rVV10 gives TaW3S2Se6 in P-6m2 an electronic density of states near the Fermi level (within about 0.4 eV) of 0.189 states/eV per atom.
rMS-RPBEl predicts that tungsten replacing cobalt in PdCoO$_2$ delafossite (dopant: W, 14.3%) has an electronic density of states near the Fermi level (within about 0.4 eV) of 0.439 states/eV per atom.
DFT-r2SCAN predicts that Mg$_2$Pd$_6$B in Fm$\bar{3}$m, #225 has an electronic density of states near the Fermi level (within about 0.4 eV) of 0.392 states/eV per atom.
DFT-r2SCAN predicts that titanium replacing niobium in Nb$_2$MoNi in P4/mmm, #123 (1 out of 16) has an electronic density of states near the Fermi level (within about 0.4 eV) of 0.817 states/eV per atom.
HSEsol predicts that Zn$_{25}$Cd$_2$ in C2/m, #12 (close dopant pair) has an electronic density of states near the Fermi level (within about 0.4 eV) of 0.177 states/eV per atom.
rVV10 gives a neutral tantalum-on-vanadium antisite defect (site 2 of 2) in TaWV$_2$S$_8$ in Pmm2, #25 (supercell size: 24 atoms) an electronic density of states near the Fermi level (within about 0.4 eV) of 0.459 states/eV per atom, a spin polarization near the Fermi level of -10.13 %, a M$_{tot}$ per cell of 3.608 μ_B and a largest on-site spin moment of 1.036 μ_B.
SOGGA11 gives germanium replacing carbon (site 6 of 6) in Ta$_2$NbSi$_3$C$_6$ in P3m1, #156 (1 out of 24) an electronic density of states near the Fermi level (within about 0.4 eV) of 0.230 states/eV per atom.
DFT-PBEsol gives ordered Ga$_{0.4}$Al$_{0.6}$ in R$\bar{3}$m, #166 an electronic density of states near the Fermi level (within about 0.4 eV) of 0.377 states/eV per atom.
HSEsol predicts that germanium replacing gallium (next to 6 Ga and 6 Ta) in Ta$_3$MoGa$_2$C$_2$ in P3m1, #156 (1 out of 8) has an electronic density of states near the Fermi level (within about 0.4 eV) of 0.324 states/eV per atom.
rev-vdW-DF2 predicts that Sc$_2$SbO$_2$ in I4/mmm, #139 has an electronic density of states near the Fermi level (within about 0.4 eV) of 0.133 states/eV per atom.
HISS predicts that a neutral Tb monovacancy in TbNi4Au in F-43m (24 atoms/cell) has an electronic density of states near the Fermi level (within about 0.4 eV) of 0.338 states/eV per atom, a spin polarization near the Fermi level of -10.38 %, a M$_{tot}$ per cell of 30.34 μ_B and a largest on-site spin moment of 5.913 μ_B.
DFT-r2SCAN predicts that a neutral gold-on-aluminum antisite defect in MgScAu$_4$Al$_2$ in R$\bar{3}$m, #166 (supercell size: 32 atoms) has an electronic density of states near the Fermi level (within about 0.4 eV) of 0.371 states/eV per atom.
HSEsol predicts that RuZn6 in Fm-3m has an electronic density of states near the Fermi level (within about 0.4 eV) of 0.292 states/eV per atom.
DFT-PBEsol gives yttrium replacing calcium (16-fold site) in Ca$_3$Ni$_7$Si$_2$ in C2/m, #12 (1 out of 9) an electronic density of states near the Fermi level (within about 0.4 eV) of 0.569 states/eV per atom.
DFT-PBEsol predicts that Ba substituting for La (next to 4 Fe and 10 Sn) in La3Fe2Sn7 in P2/m (1 in 6) has an electronic density of states near the Fermi level (within about 0.4 eV) of 0.769 states/eV per atom, a spin polarization near the Fermi level of -21.70 %, a M$_{tot}$ per cell of 4.972 μ_B and a largest on-site spin moment of 1.440 μ_B.
DFT-HSE06 gives hydrogen replacing nitrogen (site 6 of 6) in HfZr$_4$NbN$_6$ in P3m1, #156 (1 out of 18) an electronic density of states near the Fermi level (within about 0.4 eV) of 0.243 states/eV per atom.
AM05 gives gallium replacing niobium in anti-NiAs-type NbN (1 out of 24) an electronic density of states near the Fermi level (within about 0.4 eV) of 0.257 states/eV per atom.
DFT-PBEsol gives nickel replacing iron in FeB in Cmcm, #63 (1 out of 12) an electronic density of states near the Fermi level (within about 0.4 eV) of 0.737 states/eV per atom, a spin polarization near the Fermi level of -47.14 %, a M$_{tot}$ per cell of 10.57 μ_B and a largest on-site spin moment of 1.265 μ_B.
MS2 gives O substituting for N in WN in Pm-3m (1 in 12) an electronic density of states near the Fermi level (within about 0.4 eV) of 0.295 states/eV per atom.
MS-PBEl gives lithium replacing silver (next to 9 Ag and 1 Sc) in ScAg$_5$ in P4/mmm, #123 (1 out of 20) an electronic density of states near the Fermi level (within about 0.4 eV) of 0.406 states/eV per atom.
DFT-HSE06 predicts that tungsten replacing titanium in TiVRu in I4mm, #107 (1 out of 9) has an electronic density of states near the Fermi level (within about 0.4 eV) of 0.329 states/eV per atom.
HISS predicts that FeOsAl$_4$ in Pmc2$_1$, #26 has an electronic density of states near the Fermi level (within about 0.4 eV) of 0.197 states/eV per atom, a spin polarization near the Fermi level of 22.94 % and a largest on-site spin moment of 2.597 μ_B.
HSE03 gives P substituting for Se in Sc2SeS in P63/mmc (1 in 8) an electronic density of states near the Fermi level (within about 0.4 eV) of 0.307 states/eV per atom.
optB88-vdW predicts that lead replacing niobium in L12 NbRu$_3$ (1 out of 8) has an electronic density of states near the Fermi level (within about 0.4 eV) of 1.140 states/eV per atom.